First-principles data

Within transition-state theory on HSE06-D3(BJ)//r2SCAN+rVV10 with a ωB97M-V cluster correction, the reaction OH* + AcOH → OAc* + H2O (surface group's replacement) on α-cristobalite SiO2(101) slab with 4.9 single Si–OH groups per square nanometer of surface (lateral cell size 1.63 nm²) (remark: not checked against measurements) is found to have a log10 of the rate constant of crossing the barrier in s⁻¹ (from the adsorbed state, 300 °C) of 1.8 and a log10 of the rate constant of crossing the barrier in s⁻¹ (from the adsorbed state, 400 °C) of 3.4.
The etch step (*Ge)2(*GeH)GeF + HF(g) + NH3(g) → (*Ge)2GeF2 + *GeH2 + NH3(g) (HF breaking the Ge-Ge dimer bond, with NH3 as the proton's relay) on germanium (100) surface in the 2×1 reconstruction with one hydrogen atom at each end of every dimer (1.28 nm² slab model) was studied in transition-state theory on HSE06-D3(BJ)//r2SCAN+rVV10 (remark: r2SCAN+rVV10 missed its lab check on barriers), where its log10 of the rate constant of crossing the barrier in s⁻¹ (from the adsorbed state, 25 °C) equals -2.9, its log10 of the rate constant of crossing the barrier in s⁻¹ (from the adsorbed state, 250 °C) equals 3.9 and its log10 of the rate constant of crossing the barrier in s⁻¹ (from the adsorbed state, 600 °C) equals 7.6.